gaseous Ru(NH2)(hfac)(CO)2⁻, doublet, anion of: amidodicarbonyl(hexafluoroacetylacetonato)ruthenium by ωB97X-D3(BJ) -> O-Ru-O bond angle 82 deg